We ran LAK on r2SCAN geometries on InGaZnO4 (R3m) with Zr on 11.1% of the Zn sites (1.4×10²¹ cm⁻³) (crystal with Ga and Zn in separate layers, periodic array of neutral dopants, at the undoped r2SCAN lattice, no spin-orbit coupling) (remark: not checked against measurements) and found that its calculated energy gap of the pure host crystal is 1.981 eV. When GaN (hexagonal, P63mc) with 6.25% O occupancy on the N site (2.7×10²¹ cm⁻³) (without spin-orbit coupling, periodic arrangement of neutral dopant atoms, undoped bulk r2SCAN cell dimensions) is calculated with r2SCAN meta-GGA (remark: not checked against measurements), the calculated energy gap of the pure host crystal is 2.327 eV. When N-doped 3C-SiC (F-43m) with 3.7% of the Si sites substituted (1.8×10²¹ cm⁻³) (periodic doping, neutral charge state, lattice vectors held at pristine r2SCAN values, 3m symmetry at the dopant, SOC off) is calculated with TASK on r2SCAN geometries (remark: not checked against measurements), the calculated energy gap of the pure host crystal is 1.990 eV and the calculated lowest unoccupied minus highest occupied band energy in the doped supercell over the k-point set is 0.169 eV. We ran HSE06 on r2SCAN geometries on 3C-SiC (F-43m) with N on 3.12% of the Si sites (1.5×10²¹ cm⁻³) (periodic array of neutral dopants, at the undoped r2SCAN lattice, site symmetry 3m, no spin-orbit coupling) (remark: not checked against measurements) and found that its calculated energy gap of the pure host crystal is 2.223 eV and its calculated lowest unoccupied minus highest occupied band energy in the doped supercell over the k-point set is 1.143 eV. When InGaZnO4 (R3m) with Ti on 25% of the In sites (3.1×10²¹ cm⁻³) (crystal with Ga and Zn in separate layers, periodic array of neutral dopants, at the undoped r2SCAN lattice, no spin-orbit coupling) is calculated with HSE06 on r2SCAN geometries (remark: not checked against measurements), the calculated energy gap of the pure host crystal is 2.996 eV. When zinc-blende SiC (3C, F-43m) containing 4.5×10²⁰ P atoms/cm³ in place of 0.926% of the Si atoms (without spin-orbit coupling, periodic arrangement of neutral dopant atoms, undoped bulk r2SCAN cell dimensions) is calculated with TASK on r2SCAN geometries (remark: not checked against measurements), the calculated energy gap of the pure host crystal is 1.990 eV. We ran TASK on r2SCAN geometries on ZnO (hexagonal, P63mc) with 2.78% Sr occupancy on the Zn site (1.2×10²¹ cm⁻³) (without spin-orbit coupling, periodic arrangement of neutral dopant atoms, undoped bulk r2SCAN cell dimensions) (remark: not checked against measurements) and found that its calculated energy gap of the pure host crystal is 2.069 eV and its calculated lowest unoccupied minus highest occupied band energy in the doped supercell over the k-point set is 2.143 eV. We ran LAK on r2SCAN geometries on SiGe (F-43m) with Pb on 3.12% of the Ge sites (7.3×10²⁰ cm⁻³) (ordered alloy, periodic array of neutral dopants, at the undoped r2SCAN lattice, no spin-orbit coupling) (remark: not checked against measurements) and found that its calculated energy gap of the pure host crystal is 1.112 eV and its calculated lowest unoccupied minus highest occupied band energy in the doped supercell over the k-point set is 1.056 eV. When 3C-SiC (F-43m) with Ga on 1.56% of the C sites (7.6×10²⁰ cm⁻³) (periodic array of neutral dopants, at the undoped r2SCAN lattice, no spin-orbit coupling) is calculated with TASK on r2SCAN geometries (remark: not checked against measurements), the calculated energy gap of the pure host crystal is 1.990 eV. We ran LAK on r2SCAN geometries on SiGe (F-43m) with 6.25% of the Ge atoms replaced by Tl (1.5×10²¹ cm⁻³) (non-SOC calculation, ordered alloy host at its undoped r2SCAN lattice constants, periodic neutral impurity array) (remark: not checked against measurements) and found that its calculated energy gap of the pure host crystal is 1.112 eV. We ran HSE06 on r2SCAN geometries on GaN (P63mc) with Zn on 2.78% of the Ga sites (1.2×10²¹ cm⁻³) (periodic array of neutral dopants, at the undoped r2SCAN lattice, no spin-orbit coupling) (remark: not checked against measurements) and found that its calculated energy gap of the pure host crystal is 3.199 eV. We ran TASK on r2SCAN geometries on SnO2 (P42/mnm) with Cl on 1.56% of the O sites (8.6×10²⁰ cm⁻³) (periodic array of neutral dopants, at the undoped r2SCAN lattice, site symmetry mm2, no spin-orbit coupling) (remark: not checked against measurements) and found that its calculated energy gap of the pure host crystal is 2.652 eV. When InGaZnO4 (R3m) with Al on 25% of the Ga sites (3.1×10²¹ cm⁻³) (crystal with Ga and Zn in separate layers, periodic array of neutral dopants, at the undoped r2SCAN lattice, no spin-orbit coupling) is calculated with r2SCAN meta-GGA (remark: not checked against measurements), the calculated energy gap of the pure host crystal is 1.748 eV and the calculated lowest unoccupied minus highest occupied band energy in the doped supercell over the k-point set is 1.885 eV. When β-Ga2O3 (C2/m) with Ce on 8.33% of the Ga sites (3.2×10²¹ cm⁻³) (periodic array of neutral dopants, site beside 6 O, at the undoped r2SCAN lattice, no spin-orbit coupling) is calculated with HSE06 on r2SCAN geometries (remark: not checked against measurements), the calculated energy gap of the pure host crystal is 4.151 eV and the calculated lowest unoccupied minus highest occupied band energy in the doped supercell over the k-point set is 0.820 eV. When 3C-SiC (F-43m) with In on 3.12% of the C sites (1.5×10²¹ cm⁻³) (periodic array of neutral dopants, at the undoped r2SCAN lattice, no spin-orbit coupling) is calculated with HSE06 on r2SCAN geometries (remark: not checked against measurements), the calculated energy gap of the pure host crystal is 2.223 eV and the calculated shift in bandgap energy from the undoped to the doped crystal (host-like band edges) is 0.325 eV.